crystal  space group  functional  result  observed
CsAg2OsBr8  P-1, triclinic  r²SCAN+rVV10  ΔE_f -0.59 eV per atom  -
BaPdPtGa2  I-4m2, tetragonal  r²SCAN  dip position in the reflection spectrum 440 nm; reflectance at the dip 32 %  -
CO2  P42/mnm, tetragonal  r²SCAN+rVV10  energy above the convex hull 9 meV per atom; cohesive energy (E_coh) 5.84 eV per atom; density ρ 1.81 g cm⁻³  CO2 (dry ice, Pa-3): density 1560 kg/m³
ScHf2Fe4Ge4  Immm  r²SCAN  N(E_F) with SOC 0.44 per eV per atom  -